## wurtzite aluminum nitride, vacancy–Y complex (VAl–YAl), charge 0, spin 3/2, about Cs symmetry, nucleus: Al with 4 N at 1.82 to 1.89 Å, 3.19 Å from the atom with the most spin, mean of 2 alike
DD-PBE0 on HSE06 geometries results
remark: the isotropic part lacks core polarization
isotropic ²⁷Al hyperfine coupling a: -8.88 MHz
axial ²⁷Al hyperfine coupling b (A∥ = a + 2b): 0.38 MHz

## α-alumina in R-3c, Ir interstitial defect (Ir_{i}), charge +2, spin 1/2, about Ci symmetry, nucleus: Al with 6 O at 1.81 to 2.09 Å, 2.87 Å from the atom with the most spin, mean of 2 alike
DD-PBE0 on HSE06 geometries results
remark: the isotropic part lacks core polarization
isotropic ²⁷Al hyperfine coupling a: -3.29 MHz
axial ²⁷Al hyperfine coupling b (A∥ = a + 2b): 0.65 MHz

## HfZrO4 in Pc, Al on Hf's site next to Y on Zr's site, polar orthorhombic phase, Hf and Zr in alternate (001) planes, charge -1, spin 1/2, about C1 symmetry, nucleus: Al with 6 O at 1.91 to 2.02 Å, part of the defect, 1.93 Å from the atom with the most spin
DD-PBE0 on HSE06 geometries results
remark: this charge is never the stable one; the isotropic part lacks core polarization
isotropic ²⁷Al hyperfine coupling a: -25.6 MHz
axial ²⁷Al hyperfine coupling b (A∥ = a + 2b): 1.00 MHz